Calculated properties

Ga$_{2}$CaO$_{4}$ (Pna2$_{1}$) by HSE06+D3 → heat of formation -2.39 eV per atom
RbPb2Cl5 (P21/c) by optB86b-vdW → cell parameter a 8.987 angstrom, lattice constant b 7.952 angstrom, c-axis lattice parameter 12.490 angstrom, beta 90.19 deg